crystal	system	functional	remark	lower-bound log₁₀ uptake-rate ratio, oxidised Co/SiO₂, at 150 °C	upper limit of the base-10 logarithm of the uptake rate on oxidised cobalt relative to SiO₂ at 150 °C
wurtzite CoO(0001) with 5.7 bridging OH per nm² (a model of cobalt's native oxide) versus amorphous SiO2 with 4.1 OH per nm²	initial uptake of tricarbonyl(trimethylenemethane)ruthenium after the inhibitor acetic acid (100 Pa; a full layer wherever it stays), precursor gas at 10 Pa	transition-state theory on rev-vdW-DF2//r²SCAN+rVV10 (no better than guessing on published processes)	this method missed its lab check on sticking probabilities; first steps on ideal surfaces, not a film's selectivity; one patch of a glass that a learned potential made; the limits are for a further step that takes 1 s or no time; the reference surface relaxed to a lower form; the slab has a lower form; this approach missed its lab check on selectivity; this method nearly closes the oxide's gap; uptake on SiO2 may be too high; uptake on oxidised Co may be too high	-6.7	-5.4